We ran r2SCAN+rVV10 on the etch step (*Ge)2(*SiH)SiH + F2(g) → (*Ge)2SiHF + *SiHF (F2 breaking the Si-Si dimer bond; Ge in place of two of the site's Si neighbours) on Si(100)-(2×1) surface with every surface dimer terminated by one H per atom (1.18 nm² cell) and found that its ZPE(product) − ZPE(separated reactants) is 0.09 eV.

When the etch step Cl2(g) → Cl (on a further Si) + Cl (on a further Si), with the surface's Ge-Si and Ge-Si parted (the first reaction of Cl2 near the Ge-Ge back bond of (*Ge)2(*SiH)GeH) on Si0.5Ge0.5(100) (2×1) reconstruction with one H on each atom of the dimers (1.22 nm² cell) is calculated with r2SCAN+rVV10 (remark: one random arrangement of the alloy; the path was followed in a higher electronic state), the ZPE(product) − ZPE(separated reactants) is 0.03 eV.

We ran r2SCAN+rVV10 on the reaction H* + H* → H2(g) (recombinative desorption) at neighbouring atoms of two dimers in one row (Si-H and Sn-H) on otherwise clean Si(001)-2×1 (2.36 nm² cell) (remark: a state with two lone dangling bonds may have a lower, spin-polarized form) and found that its ZPE contribution to the reaction energy, taken to the separated products is -0.13 eV.

When the etch step HCl(g) → Cl (on 1 Ta) + H (on 1 N) (HCl splitting its H-Cl bond, starting over Ta and N) on bare cubic TaN(100), distorted (1.54 nm² cell) is calculated with r2SCAN+rVV10 (remark: its electronic state is in doubt; the ideal slab's distortion is peculiar to this cell), the ZPE(product) − ZPE(separated reactants) is 0.16 eV.

We ran r2SCAN+rVV10 on the etch step (*N)2SiF2 + H2O(g) → (*N)SiF2(OH) + *NH (H2O breaking the Si-N back bond; once the site has reacted with 1 HF) on amorphous Si3N4 with 4.3 F and 4.3 NH per nm² (at a site where one Si atom starts bonded to F at 1.58, F at 1.58, N at 1.73, N at 1.74 Å, 1.16 nm² cell) (remark: its edge-sharing tetrahedra may be unusually reactive; one patch of a glass that a learned potential made; one site of one small amorphous model; the surface is metastable, as it has a lower form) and found that its ZPE(product) − ZPE(separated reactants) is 0.11 eV.

When the reaction O-H* + O-Zr(C5H5)(NMe2)2* → (O)2Zr(C5H5)(NMe2)* + HNMe2 (later ligand exchange; following O-H* + ZrCp(NMe2)3 → O-Zr(C5H5)(NMe2)2* + HNMe2; the grafted Zr is bonded to two O of the surface) on amorphous InGaZnO4 with 6.9 OH per nm² (1.16 nm² cell) is calculated with r2SCAN+rVV10 (remark: may be largely strain; one patch of a glass that a learned potential made), the ZPE contribution to the reaction energy, taken to the separated products is -0.05 eV.

We ran r2SCAN+rVV10 on the reaction SiH4 → SiH3* + H* (dissociative adsorption) on bare Rh(111) (0.99 nm² cell) (remark: other bonds change too; r2SCAN+rVV10's magnetism here may be an artefact) and found that its ZPE contribution to the overall reaction energy, from the separated reactants to the product is -0.10 eV.

We ran r2SCAN+rVV10 on the etch step *Ga + *OH + HI(g) → *Ga-I + H2O(g) (HI turning OH into H2O) on (10-10)-oriented GaN with one Ga–OH bond per surface Ga and one N–H bond per surface N (0.99 nm² cell) and found that its ΔZPE of reaction (isolated reactants to isolated products) is 0.07 eV.